According to r2SCAN meta-GGA, AgCd3O4 (Pm-3m) has a formation energy of -0.96 eV/atom.